Simulation summary

Task: estimate the PBE0-D3(BJ) on r2SCAN+rVV10 geometries result for the reaction Al-O + H2 → Al-H + H-O of one molecule with one Al-O bond in amorphous Zr2Al2O7 (at one 1.81 Å bond picked for a low product, with the attacked Al bonded to 5 O, and the leaving O to 2 Al and 1 Zr at angles of 104° and 136° to the bond) (remark: the same calculation in r2SCAN+rVV10 missed its lab check on reaction energies; a learned potential made the glass; other bonds change too; the search is unsure in glasses with a metal; the attacked bond doesn't fully break).
Answer: product-state energy with the free molecule plus empty glass as the zero of energy (negative = more stable) 0.65 eV

Q: What does HSE06-D3(BJ)//r2SCAN+rVV10 give for the etch step (*Si)3Si• + XeF2(g) → (*Si)3SiF + XeF(g) (the dangling bond taking F from XeF2) on H-Si(111) surface with each top Si atom singly terminated (lateral cell size: 1.15 nm²) (remark: not checked against measurements; other bonds change too)?
A: The overall reaction energy (isolated reactants to isolated products) is -3.27 eV and the E_des of the gaseous product is 2.77 eV.

Q: What does RPBE//rev-vdW-DF2 give for the reaction SiCHCH2* → CH2CH* + Si* on Al/Cu-terminated η2-CuAl(001) (axes b < c < a) (remark: not checked against measurements)?
A: The reaction energy relative to isolated adsorbed species, without coadsorbate interactions is -0.23 eV.

Task: estimate the r2SCAN+rVV10 result for the etch step *PH + HBr(g) → Br (on 1 Ga) + *PH-H (HBr splitting its H-Br bond; once the site has reacted with 1 HBr) on GaP(110) at zero adsorbate coverage (in-plane supercell area: 1.25 nm2) (remark: not checked against measurements).
Answer: reaction energy ΔEr from the isolated reactants to the product -0.70 eV

Q: What does r2SCAN+rVV10//rev-vdW-DF2 give for *AlH(CH3) → *AlH + *CH3 on the Al-terminated (10-11) facet of Ni2Al3 (remark: this method puts whole depositions too far uphill)?
A: The reaction energy relative to isolated adsorbed species, without coadsorbate interactions is -0.16 eV.

Task: estimate the rev-vdW-DF2//r2SCAN+rVV10 result for the etch step (*Ge)2(*SiH)Ge• + Br2(g) → (*Ge)2(*SiH)GeBr + Br(g) (the dangling bond taking Br from Br2) on Si0.5Ge0.5(100)-2×1 with one H saturating the dangling bond of each dimer atom (lateral cell size: 1.22 nm²) (remark: not checked against measurements; one random arrangement of the alloy; other bonds change too; without the halogen atom's spin-orbit coupling).
Answer: overall reaction energy (isolated reactants to isolated products) -0.91 eV

Task: estimate the optB88-vdW//rev-vdW-DF2 result for the dissociation of adsorbed cyclopentadienylaluminium dichloride into adsorbed AlCpCl and an adsorbed Cl atom on the (110) surface of Al/Ru-terminated RuAl (remark: this method puts whole depositions too far uphill; an adsorbate's ring lies on the surface, and has nearly left its metal).
Answer: reaction energy relative to isolated adsorbed species, without coadsorbate interactions 0.36 eV

Task: estimate the rev-vdW-DF2 on r2SCAN+rVV10 geometries result for the reaction Al-O + HCl → Al-Cl + H-O of one molecule with one Al-O bond in amorphous Al3O3N (lowest found in a search over such bonds) (remark: the same calculation in r2SCAN+rVV10 missed its lab check on reaction energies; a learned potential made the glass; the search is unsure in glasses with a metal; the attacked bond doesn't fully break).
Answer: product-state energy with the free molecule plus empty glass as the zero of energy (negative = more stable) 0.39 eV

Task: estimate the r2SCAN+rVV10//rev-vdW-DF2 result for SiHCH2CHCH2_ad → CH2CHCH2_ad + SiH_ad on NiSi(010) (Ni/Si-term., b < a < c) (remark: not checked against measurements).
Answer: reaction energy relative to isolated adsorbed species, without coadsorbate interactions -0.06 eV

Task: estimate the rev-vdW-DF2//r2SCAN+rVV10 result for the reaction O-H* + O-Ti(NEt2)3* → (O)2Ti(NEt2)2* + HNEt2 (later ligand exchange; following O-H* + Ti(NEt2)4 → O-Ti(NEt2)3* + HNEt2; the grafted Ti is bonded to one O of the surface) on anatase TiO2(001) with a terminal hydroxyl coverage of 4.7 OH/nm² (1.28 nm² simulation cell) (remark: not checked against measurements).
Answer: ΔE_rxn (separated products, best site found) -0.20 eV

Task: estimate the r2SCAN+rVV10 result for the reaction O-H* + O-AlMe2* → (O)2AlMe* + CH4 (later ligand exchange; following O-H* + AlMe3 → O-AlMe2* + CH4; the grafted Al is bonded to one O and one OH of the surface) on hydroxyl-covered (0001) face of hexagonal La2O3 with an areal density of 10.0 OH nm⁻² (1.20 nm² simulation cell) (remark: not checked against measurements; may be largely strain; other bonds change too).
Answer: energy of reaction to the separated products 0.04 eV, reaction energy, final state = products on the surface before desorption -0.18 eV and energy required to desorb the gaseous product 0.22 eV

Task: estimate the rev-vdW-DF2 on r2SCAN+rVV10 geometries result for the reaction Si-O + NH3 → Si-NH2 + H-O of one molecule with one Si-O bond in amorphous Y2Si2O7 (at one 1.64 Å bond picked as typical, with the attacked Si bonded to 4 O, and the leaving O to 2 Si and 1 Y at angles of 101° and 121° to the bond) (remark: the same calculation in r2SCAN+rVV10 missed its lab check on reaction energies; a learned potential made the glass; other bonds change too; the search is unsure in glasses with a metal; includes a lasting rearrangement of the glass).
Answer: product-state energy with the free molecule plus empty glass as the zero of energy (negative = more stable) 1.62 eV

Task: estimate the RPBE//rev-vdW-DF2 result for NH3* → NH2* + H* on Ir(111) precovered with 7.8 Cl/nm² (periodic surface cell of 1.03 square nanometres) (remark: not checked against measurements; the layer rearranges into a higher form than its reference, and a lower one may exist; the search may have missed a lower arrangement of the layer).
Answer: reaction energy relative to isolated adsorbed species, without coadsorbate interactions 1.56 eV

Task: estimate the r2SCAN+rVV10//rev-vdW-DF2 result for the reaction HfNI2* → HfI2* + N* on Hf/N-terminated HfN(100) (remark: this method puts whole depositions too far uphill).
Answer: reaction energy relative to isolated adsorbed species, without coadsorbate interactions 2.48 eV

Task: estimate the r2SCAN+rVV10 result for the reaction Al-O + H2S → Al-SH + H-O of one molecule with one Al-O bond in non-crystalline LaAlO3 (mean value for 3 representative bonds) (remark: this method missed its lab check on reaction energies; a learned potential made the glass; the search is unsure in glasses with a metal; many such bonds gave no path; at some sites the attacked bond doesn't fully break; at some sites it includes a lasting rearrangement of the glass).
Answer: product-state energy with the free molecule plus empty glass as the zero of energy (negative = more stable) 1.96 eV

Task: estimate the HSE06-D3(BJ)//r2SCAN+rVV10 result for the etch step (*N)2SiF2 + HF(g) + H2O(g) → (*N)SiF3 + *NH + H2O(g) (HF breaking the Si-N back bond, with H2O as the proton's relay; once the site has reacted with 1 HF) on NH2/NH-terminated a-Si3N4 (4.3 NH2 nm⁻², 4.3 NH nm⁻²) (attack on the 1.71 Å bond of the Si with pre-reaction bonds to F (1.59, 1.60 Å) and N (1.71, 1.73 Å), in a cell of 1.16 nm²) (remark: not checked against measurements; one patch of a glass that a learned potential made; one site of one small amorphous model; the surface is metastable, as it has a lower form).
Answer: overall reaction energy at the best site identified (reactants and products both separated) -1.39 eV

Q: What does rev-vdW-DF2 give for the reaction Zr(CH3O)(MeCp)2(CH3)* + H* → Zr(CH3O)(MeCp)(CH3)* + MeCpH* on Si-terminated ZrSi2(021) (axes c < a < b) (MeCpH: 1-methylcyclopentadiene) (remark: this method puts whole depositions too far uphill)?
A: The reaction energy relative to isolated adsorbed species, without coadsorbate interactions is -0.58 eV.

Task: estimate the rev-vdW-DF2 result for the reaction H2O* → OH* + H* on Rh(211) precovered with 7.5 O per nm² (1.07 nm² cell) (remark: not checked against measurements).
Answer: reaction energy relative to isolated adsorbed species, without coadsorbate interactions 0.15 eV

Task: estimate the RPBE//rev-vdW-DF2 result for H loss from Si3H8* to give SiH3SiH2SiH2* and H* on the Si-terminated (10-12) facet of NbSi2 already carrying 5.2 I adatoms per nm² (periodic surface cell of 1.53 square nanometres) (remark: not checked against measurements; an adsorbed state may be short-lived; the layer rearranges into a higher form than its reference, and a lower one may exist).
Answer: reaction energy relative to isolated adsorbed species, without coadsorbate interactions -0.67 eV

Task: estimate the RPBE//rev-vdW-DF2 result for the reaction Co(tmeda)Cl* → CoCl* + tmeda* on Co(0001) (tmeda: tetramethylethylenediamine) (remark: this method puts whole depositions too far uphill; a pose with a barely broken bond is lower).
Answer: reaction energy relative to isolated adsorbed species, without coadsorbate interactions 0.48 eV

Task: estimate the rev-vdW-DF2 result for scission of surface-bound Co(CH2CHCH)(CO)3 into surface-bound Co(CO)3 and CH2CHCH on the Co/Si termination of CoSi2(110) (remark: this method puts whole depositions too far uphill).
Answer: reaction energy relative to isolated adsorbed species, without coadsorbate interactions -1.26 eV

Task: estimate the rev-vdW-DF2 on r2SCAN+rVV10 geometries result for the reaction Si-CH3 + CH3OH → Si-OCH3 + CH4 of one molecule with one Si-CH3 bond in methyl-terminated OSG (SiCOH) with Me/Si ≈ 0.33 (Si30C10O55H30 cell) (one bond chosen as typical, d = 1.83 Å, attacked Si: O 1.61/1.63/1.65 Å, C 1.83 Å, leaving C: 3 H + 1 Si, at 110/111/112° to the bond) (remark: the same calculation in r2SCAN+rVV10 missed its lab check on reaction energies; the glass is a bond-switching model).
Answer: reaction energy (relative to the gas-phase molecule and pristine glass, by-product in the gas phase, negative if exothermic) -1.14 eV

Q: What does r2SCAN on r2SCAN+rVV10 geometries give for the reaction Si-O + HBr → Si-Br + H-O of one molecule with one Si-O bond in H-free amorphous silicon oxycarbide with 9 at.% C (Si42C10O64 model) (scission of a representative 1.63 Å bond, with 4 O around the attacked silicon and 2 Si subtending 134° at the leaving oxygen) (remark: the same calculation in r2SCAN+rVV10 missed its lab check on reaction energies; the glass is a bond-switching model; the attacked bond doesn't fully break)?
A: The product-state energy with the free molecule plus empty glass as the zero of energy (negative = more stable) is 1.67 eV.

Task: estimate the RPBE//rev-vdW-DF2 result for the N2O* → N2* + O* step on the (0001) facet of Ru precovered with 2.9 TMM per nm² (1.02 nm² cell, tmm: trimethylenemethane) (remark: not checked against measurements).
Answer: reaction energy relative to isolated adsorbed species, without coadsorbate interactions -2.64 eV